Calculated properties

Calculations on an interfacial N dangling bond backed by three Ga, with F added, in Al2O3/GaN(0001) (distance from interface 2 1.2 Å, within GaN, (000-1) N-face in contact with Al2O3) with DFT-r2SCAN (remark: one site in one model; the site was built around H, so may be tight; a lower structure may be missing; not checked against measurements) yield a fluorine binding energy (positive when bound, relative to the free atom) for a charge-conserving reaction at q = 0 of 2.76 eV and a binding energy relative to an isolated F atom (positive if bound) with the Fermi level at the valence band maximum of GaN of 2.76 eV.
Calculations on interstitial Be (Be_{i}) diffusion in Ta4N3 in I4/mmm (defect rock salt, vacancies ordered) with RPBE on r2SCAN geometries (remark: not checked against measurements; a lower path may be missing) yield a migration energy in the (001) plane of 4.15 eV, an upper bound on the migration barrier for three-dimensional diffusion of 4.52 eV and a transition-state solution energy of Be, highest saddle, vs. elemental bulk Be of 5.44 eV.
Calculations on an O atom (bonded to 2 In and 2 Zn; 2.78 Å from the defect) at an O vacancy (charge 0; the missing O was bonded to 5 Zn; nearest metals Zn at 1.7 Å, Zn at 1.8 Å, Zn at 2.0 Å, Zn at 2.1 Å and Zn at 2.5 Å) in a-InZnO (In:Zn = 1:2) with HSE06 on r2SCAN geometries (remark: such values missed their lab check; a learned potential made the glass; it may ionize in a larger cell) yield a C_Q(¹⁷O) of -1.55 MHz.
With DFT-PBEsol, we obtain for diffusion of the Si self-interstitial along the coincidence interface of B20 CoSi(001) with N-terminated TiN(111) (matched at 6:15 surface cells, rotated by 0°, TiN strained by 1.5% and -2.4%) (remark: the same calculation in r2SCAN missed its lab check; an idealized interface; the defect's lowest form includes an antisite, and might come apart; not relaxed in its magnetic state; the interface was relaxed in a higher electronic state) a barrier height for diffusive migration along [100] of 1.19 eV.